Computed values

When a (100)-oriented surface of La$_2$RuZn$_4$ (P4/nmm) (7.1 Å thick layer) is calculated with GGA-PBEsol, the E$_{surf}$ is 1.1 J m-2. When As incorporated on the Ge sublattice in BaIn$_4$Ge$_2$ (P4$_2$/mnm) (site fraction 1/8) is calculated with HSE12, the average DOS within approximately ±0.4 eV of the Fermi level is 0.383 states/eV per atom.